DFT results

At the DFT-PBEsol level, the (010) surface of Hf2Se3 in C2/c (16.7 Å film) shows a surface energy σ of 0.72 J m⁻².
At the HISS level, Si substituting for Ga in In3GaAl4P8 in P3m1 (1 in 4) (remark: doubtful) shows a calculated largest eigenvalue gap in the neighborhood of the Fermi level of 1.177 eV, a total spin moment per cell of 0.500 Bohr magnetons and a largest on-site spin moment of 0.029 Bohr magnetons.
According to r²SCAN+rVV10, Se substituting for S (site 1 of 3) in La3CrAlS7 in P63 (1 in 14) has a ΔE_sub of 0.65 eV.
At the rVV10 level, iodine replacing selenium (site 1 of 8) in Ta2WMoSe8 in P3m1 (1 in 24) shows an electronic density of states near the Fermi level (within about 0.4 eV) of 0.361 states/eV per atom.
At the r²SCAN+SOC level, Ba6Sr2Pd in Fm-3m shows a volume of 58.8 Å³/atom.
At the DFT-r2SCAN level, a neutral Rh-on-Y antisite in Y3Rh2AgIn3 in P31m (27-atom cell) shows an average nearest-neighbor outward relaxation at the defect site of -0.127 Å and a maximum host-atom displacement of 0.777 Å.
At the MS-PBEl level, HfTi2C2N (110) in I4mm (6.6 Å film) shows an electronic density of states near the Fermi level (within about 0.2 eV) of 0.262 states/eV per atom.
At the DFT-HSE06 level, a neutral yttrium antisite on the zinc site in YIrZn4 in F-43m (24-atom cell, from the pure elements) (remark: doubtful: it includes the strain energy of another functional's geometry) shows a defect formation enthalpy ΔH_f of 3.83 eV.